- Al(CH3)3 coadsorbed with a pre-existing acetylacetonate adlayer (2.4 acac per nm²) on an Al/Ni-terminated NiAl(110) slab, 1.64 nm² cell, acac: acetylacetonate: optB88-vdW//rev-vdW-DF2 (remark: the same calculation in rev-vdW-DF2 missed its lab check on clean surfaces; the clean surface's cell may differ in width) shift in adsorption energy vs. the clean surface (positive if weaker) 0.23 eV
- As1 Ga1, antisite gallium on the arsenic sublattice (Ga_As), charge -2, atom: As with 4 Ga at 2.43 to 2.49 Å, 4.0 Å from the defect: HSE06 ΔSCF on r2SCAN geometries (remark: such values missed their lab check; one k-point can split like atoms by about 0.3 eV) As 3d core-level shift (CLS) referenced to the ideal bulk crystal -0.57 eV
- Mo3 Si1 in Pm-3n, random distribution of silicon vacancies, Si-site fraction 48%, overall site fraction 12.0/100: LDA on PBEsol geometries electronic density of states at the Fermi energy, N(E_F) 0.71 states/(eV atom)
- monoclinic Ga2O3, hydrogen-carbon pair (H_i–C_O), global-minimum configuration found for each charge state: HSE06 hybrid DFT (remark: its two charges lie on unlike sites or axes; a charge isn't stable at this strain; not checked against measurements) (+3/+1) charge transition level above the VBM at -2% biaxial strain in the (001) plane 2.620 eV